According to GFN1-xTB (tight binding), a Re$_{Nb}$ center in Nb$_3$S$_4$ (P6$_3$/m) (1 in 12) has a density of states within about 0.4 eV of the Fermi level of 0.779 states/eV per atom.

According to vdW-DF-cx, NbCs$_2$Cl$_4$Br$_2$ (I4/mmm) has a density of states within about 0.4 eV of the Fermi level of 0.785 states/eV per atom, a shear modulus (Hill average) of 10.99 GPa, a Young's modulus (Hill average) of 27.69 GPa, an elastic constant C11 of 35.08 GPa, an elastic constant C12 of 8.49 GPa and an elastic constant C13 of 14.42 GPa.

At the HSE level, Ni substituting for Au (next to 6 Sb) in Au4GeSb3 (Pm-3m) (1 in 16) shows a density of states within about 0.4 eV of the Fermi level of 0.354 states/eV per atom.

According to GAM, a neutral V$_{Ge}$ center (site 2 of 3) in Au$_3$NiLa$_2$Ge$_4$ (P$\bar{4}$m2) (30-atom cell) has a density of states within about 0.4 eV of the Fermi level of 0.584 states/eV per atom.

According to HSE, Hf substituting for Y in CaYIn6 (P4/mmm) (1 in 4) has a density of states within about 0.4 eV of the Fermi level of 0.397 states/eV per atom.

At the HSEsol level, Pt$_2$Si$_3$ (P6$_3$/mmc) shows a density of states within about 0.4 eV of the Fermi level of 0.206 states/eV per atom.

According to r²SCAN, a W$_{Al}$ center in AlNb$_2$C MAX phase (P6$_3$/mmc) (1 in 8) has a density of states within about 0.4 eV of the Fermi level of 0.399 states/eV per atom.

According to r2SCAN+SOC, a P$_{C}$ center in Nb$_2$HfCN$_2$ (I4mm) (1 in 5) has a density of states within about 0.4 eV of the Fermi level of 0.270 states/eV per atom.

According to SOGGA, a neutral V$_{Np}$ center in CsCl-type NpAs (Pm$\bar{3}$m) (32-atom cell) (remark: doubtful) has a density of states within about 0.4 eV of the Fermi level of 2.540 states/eV per atom, a spin polarisation near the Fermi level of 71.60 %, a net spin moment of the cell of 52.16 μB and a largest spin moment on one atom of 3.713 μB.

According to r²SCAN, a neutral V$_{Ta}$ center (6-fold site) in Ta$_5$Sr$_2$O$_9$ (P4/mmm) (32-atom cell) has a density of states within about 0.4 eV of the Fermi level of 0.124 states/eV per atom.

At the r²SCAN level, a Cr$_{Mn}$ center in MnMoNbTa (P4mm) (1 in 8) shows a density of states within about 0.4 eV of the Fermi level of 0.643 states/eV per atom.

At the rev-vdW-DF2 level, a neutral F$_{i}$ center in HfTe$_2$ (P$\bar{3}$m1) (under -2.4% of biaxial strain in the (0001) plane, 27-atom cell) shows a density of states within about 0.4 eV of the Fermi level of 0.301 states/eV per atom.

According to r²SCAN, RhIrCo$_2$Y$_2$ (C2/m) (remark: not the ground state) has a density of states within about 0.4 eV of the Fermi level of 0.627 states/eV per atom, a spin polarisation near the Fermi level of -30.85 % and a largest spin moment on one atom of 1.855 μB.

According to LDA, a neutral Si$_{Ni}$ center in CuNiLa$_2$Si$_4$ (Amm2) (32-atom cell) has a density of states within about 0.4 eV of the Fermi level of 0.292 states/eV per atom.

According to r²SCAN, La2TiZnBi2O2 (P-4m2) has a density of states within about 0.4 eV of the Fermi level of 0.585 states/eV per atom.

At the GGA-PBEsol level, Hf$_6$Sc$_9$AsN$_{11}$ (Cm) shows a density of states within about 0.4 eV of the Fermi level of 0.332 states/eV per atom.

At the HISS level, Sc$_{10}$Sb$_3$As$_5$Se$_2$ (Pm) shows a density of states within about 0.4 eV of the Fermi level of 0.208 states/eV per atom and an energy of mixing from Sc5Sb4Se and Sc5As4Se in the I4/m structure of 27.88 meV/atom.

According to r²SCAN, Bi$_3$Pd$_{12}$Pt (P4/mmm) has a density of states within about 0.4 eV of the Fermi level of 0.695 states/eV per atom.

At the r²SCAN level, a Sb$_{Al}$ center (site 1 of 2) in D022 Al$_3$Ti (1 in 27) shows a density of states within about 0.4 eV of the Fermi level of 0.368 states/eV per atom.

At the LDA level, a Cd$_{Au}$ center in CuAuBa (P$\bar{6}$m2) (1 in 8) (remark: doubtful) shows a density of states within about 0.4 eV of the Fermi level of 0.434 states/eV per atom.

At the HSE level, a Hg$_{Zn}$ center in Zn$_4$ScCa (F$\bar{4}$3m) (1 in 16) shows a density of states within about 0.4 eV of the Fermi level of 0.414 states/eV per atom.

At the r²SCAN level, an Y$_{Ba}$ center (next to 5 Ba and 4 Ga) in GaAuBa$_4$ (P4/mmm) (1 in 16) shows a density of states within about 0.4 eV of the Fermi level of 0.902 states/eV per atom.

According to r2SCAN+SOC, a neutral V$_{La}$ center (14-fold site) in SnZn$_2$La$_5$ (I4/mcm) (32-atom cell) has a density of states within about 0.4 eV of the Fermi level of 1.145 states/eV per atom.

At the GGA-PBEsol level, Sb substituting for Ag in RhAgF6 (R-3) (1 in 4) shows a density of states within about 0.4 eV of the Fermi level of 0.625 states/eV per atom, a spin polarisation near the Fermi level of -42.96 %, a net spin moment of the cell of 5.988 μB and a largest spin moment on one atom of 0.802 μB.

According to HISS, a neutral Ga$_{Ir}$ center in Ga$_4$ZnIr (I4/mcm) (24-atom cell) has a density of states within about 0.4 eV of the Fermi level of 0.318 states/eV per atom.

At the GGA-PBEsol level, Sc substituting for Nb (next to 4 Nb and 4 Ti) in TiNb3 (P4/mmm) (4.17% Sc) shows a density of states within about 0.4 eV of the Fermi level of 1.497 states/eV per atom.

At the LDA level, Mo$_8$W (I4/mmm) shows a density of states within about 0.4 eV of the Fermi level of 0.650 states/eV per atom.

At the GGA-PBEsol level, a neutral N$_{i}$ center in RhCr$_8$ (I4/mmm) (27-atom cell) shows a density of states within about 0.4 eV of the Fermi level of 1.056 states/eV per atom.

At the r²SCAN level, Fe$_{13}$Ge$_3$ (Pm$\bar{3}$m) shows a density of states within about 0.4 eV of the Fermi level of 0.648 states/eV per atom, a spin polarisation near the Fermi level of -44.86 % and a largest spin moment on one atom of 2.813 μB.

At the GGA-PBEsol level, a Gd$_{Y}$ center in perovskite TiYO$_3$ (1 in 8) shows a density of states within about 0.4 eV of the Fermi level of 0.485 states/eV per atom, a spin polarisation near the Fermi level of 32.64 %, a net spin moment of the cell of 14.13 μB and a largest spin moment on one atom of 6.780 μB.

According to HSE, a neutral V$_{Hf}$ center (3-fold site) in AlHf$_3$C$_2$ MAX phase (P6$_3$/mmc) (36-atom cell) has a density of states within about 0.4 eV of the Fermi level of 0.211 states/eV per atom.

According to mBEEF, Nb$_2$B$_3$ (Cmcm) has a density of states within about 0.4 eV of the Fermi level of 0.277 states/eV per atom.